formula, space group, theory, result
ordered Hf₀.₅Ti₀.₅Mo₃, "Cmmm, #65", PBEsol+DMFT, maximum PM-phase persistent d-shell moment 0.079 μ_B; largest instantaneous d-shell magnetic moment 1.757 μ_B; quasiparticle mass enhancement 1.099
Nb₂WVC₄, "Cm, #8", SOGGA11, "near-Fermi-level density of states (DOS, window half-width ≈ 0.2 eV) 0.702 states/eV per atom"